First-principles data

Crystal  Symmetry  Case  Method  Volume per atom [A^3/atom]
Nb2Co3Ag  R-3m  uniaxial strain ∥ [1-100]: -1%  MACE-MPA-0 (machine-learned potential)  14.0